HSE06 + Boltzmann transport with a constant mean free path gives ScPtSi (Pnma) (r2SCAN structure, axes b < a < c) (remark: not checked against measurements) a Δρ_⊥/ρ_0 (orbital, averaged over three axes, Bλ = 100 T·nm) of 1.4 %, a Δρ_⊥/ρ_0 (orbital, averaged over three axes, Bλ = 1000 T·nm) of 33 %, a longitudinal orbital magnetoresistance Δρ/ρ at Bℓ = 100 T nm, averaged over three axes of 0.83 % and a longitudinal orbital magnetoresistance Δρ/ρ at Bℓ = 1000 T nm, averaged over three axes of 18 %.
r2SCAN+rVV10 with HSE06 band edges predicts that interstitial Ru in γ-InSe (remark: a lower state may be missing) has a maximum stable charge state, q_max of 1 e.
HISS + transition-state theory with a kT/h prefactor gives O-vacancy defect near the interface of an amorphous HfO2 film on amorphous In3GaZn2O8 (0.1 Å into the amorphous HfO2 from interface 1, total charge +2, reaction: H in the O vacancy + H on a nearby anion → the vacancy + H2) (remark: one path at one site in one model; not checked against measurements) a log10 of the ZPE-corrected forward rate constant in s⁻¹ at 125 °C of 6.5 and a log10 of the ZPE-corrected forward rate constant in s⁻¹ at 400 °C of 9.3.
PBE0-D3(BJ)//ωB97X-D3(BJ) gives the gas-phase protolysis Ir(MeCp)(chd) + HCl → Ir(chd)Cl + MeCpH (MeCpH: 1-methylcyclopentadiene, chd: 1,3-cyclohexadiene) (remark: the same calculation in ωB97M-V missed its lab check on activation energies) an enthalpic barrier at 298 K from infinitely separated reactants along the singlet reaction path of 104.3 kJ mol⁻¹.
DD-PBE0 on r2SCAN geometries gives an Al atom dissolved interstitially in amorphous Ta3N5 (Fermi level at mid-gap) (remark: not checked against measurements; a learned potential made the glass) an equilibrium charge state of 3 e.
r2SCAN molecular dynamics predicts that one impact of a neutral 50 eV Ar atom on Cl/Si0.5Ge0.5(100)-(2×1) at a coverage of 1 Cl per dimer atom (incident along the normal, aimed at a point 0.1 Å from the middle of the widest gap between the top atoms, on a line that passes 1.85 Å from Ge 1.2 Å below the top and 0.23 Å from Ge 2.5 Å below the top, slab at 0 K, depths below the host's highest atom, negative above it) (remark: the slab is thin for this impact; one trajectory, not a mean) has an instantaneous depth of the bombarding particle 26.1 fs into the trajectory of -0.66 Å, an instantaneous depth of the bombarding particle 30.4 fs into the trajectory of -0.01 Å, an instantaneous depth of the bombarding particle 41.2 fs into the trajectory of 1.34 Å, an instantaneous depth of the bombarding particle 88.1 fs into the trajectory of -0.32 Å, an instantaneous depth of the bombarding particle 156.6 fs into the trajectory of -3.05 Å and an instantaneous depth of the bombarding particle 201.6 fs into the trajectory of -4.84 Å.
r2SCAN gives cubic zincblende AlN having O on 6.25% of its anion sites and compensating vacancies on 2.08% of its cation sites (stress-free, Al47N45O3 cell) (remark: the same calculation in HSE06 missed its lab check) a calculated band gap (counting any defect levels) of 2.84 eV.
r2SCAN+rVV10 gives RuO4 adsorbed on Ru(0001) surface covered by disordered RuO2 with 3.8 OH/nm² (Ru native-oxide model) (1.57 nm² cell) (remark: a structure isn't fully relaxed; includes a rearrangement of the surface; its electronic state is in doubt; one patch of a glass that a learned potential made) a nearest-neighbor distance from the molecule's O to surface Ru of 1.90 Å, a nearest-neighbor distance from the molecule's Ru to surface O of 2.00 Å, a nearest-neighbor distance from the molecule's O to surface H of 2.14 Å, a percentage elongation of the most stretched Ru-O bond of the adsorbate of 11 % and a net charge of the adsorbed molecule by Bader charge analysis of -0.79 e.
r2SCAN predicts that Ir on Cu's site at the extrinsic stacking fault on (111) in Cu (Fm-3m) (remark: this method missed its lab check) has a Δγ per 1% of sites (dilute random solution estimate) of 2.2 mJ/m².
r2SCAN gives an ordered alloy with Ge on 1 of 2 Si sites in Si (Fd-3m) (neutral SiGe cell of symmetry F-43m, in shear on (111) along [11-2], other stresses relaxed) a Si-Ge bond length (most elongated bond of this type) under a shear strain of 17.5% of 2.441 Å, a Si-Ge bond length (most elongated bond of this type) under a shear strain of 21% of 2.446 Å, a Si-Ge bond length (most elongated bond of this type) under a shear strain of 24.5% of 2.452 Å, a Si-Ge bond length (most elongated bond of this type) under a shear strain of 28% of 2.457 Å, a Si-Ge bond length (most elongated bond of this type) under a shear strain of 31.5% of 2.464 Å and a Si-Ge bond length (most elongated bond of this type) under a shear strain of 35% of 2.471 Å.
r2SCAN gives an O atom (bonded to 2 In and 1 Ga; to 1 In, 2 Ga and 1 Zn without the defect; 1.65 Å from the defect) at an O vacancy (charge +2; the missing O was bonded to 3 In; nearest metals In at 1.9 Å, In at 2.3 Å, In at 2.3 Å, Ga at 3.0 Å and Ga at 3.5 Å) in amorphous InGaZnO4 (cooled at 3 K/ps) (remark: not checked against measurements; a learned potential made the glass; without the cell's charged background, about 0.2 eV higher per unit of positive charge; with the core hole its sign may differ) an initial-state O 1s core-level binding energy shift relative to the O average in the defect-free film of -0.10 eV and an O 1s binding energy shift without final-state effects, relative to the same atom in the absence of the defect of 0.26 eV.
r2SCAN+rVV10 gives the reaction Sn-O + HF → Sn-F + H-O of one molecule with one Sn-O bond in amorphous phase of SnO2 (at one 1.97 Å bond picked for a low product, with the attacked Sn bonded to 5 O, and the leaving O to 2 Sn at an angle of 142° to the bond, in the product) (remark: a learned potential made the glass; other bonds change too; the molecule splits at another bond first; the attacked bond doesn't fully break) a distance between the attacked Sn and the leaving O of 2.08 Å, a distance from the molecule-derived F to the attacked Sn site of 2.18 Å, a distance between the attacking molecule's fluorine and the transferring hydrogen of 3.48 Å and an interatomic distance between the departing O and the migrating H of 1.02 Å.
CCSD(T)//ωB97X-D3(BJ) gives the gas-phase DEA reaction AsCl2Br + e⁻ → AsClBr + Cl⁻ (remark: not checked against measurements) a minimum energy thermochemically required for the reaction at 0 K of -0.44 eV.
ωB97M-V//ωB97X-D3(BJ) gives bond cleavage in isolated Ta(OH)4⁻ giving Ta(OH)3 + OH⁻ (remark: not checked against measurements) an E_diss at 0 K of 3.42 eV.
r2SCAN predicts that hexagonal wurtzite GaN having Ca on 6.25% of its cation sites and compensating vacancies on 2.08% of its N sites (stress-free, one quasi-random Ga45Ca3N47 cell, single domain) (remark: not checked against measurements) has a piezoelectric coefficient e33 of 0.99 C/m2, a piezoelectric coefficient e31 of -0.39 C/m2, a piezoelectric coefficient e15 of -0.28 C/m2 and an e31,f of -0.67 C/m2.
scalar-relativistic Hartree-Fock predicts that the Li–Bi pair (neutral atoms, isolated) (lowest electronic state found, spin-unrestricted) (remark: unlike r2SCAN's) has a twice the total spin projection (2S_z) at 1.5 Å of 2.